Simulation summary

r2SCAN meta-GGA predicts that Lu6In2S7O5 [#1] has a volume of 19.4 Å3/atom.